Computed values

PBE+D3(BJ) predicts that B2 CsF has a static εr of 20.6. In experiments on CsF (NaCl structure, Fm-3m), the static permittivity is 8.08 (300 K).

DFT-PBE gives spinel MgGa2O4 (-1% (001) biaxial strain) (remark: doubtful) a harmonic mean of the directional hole effective masses of 1.470 mₑ.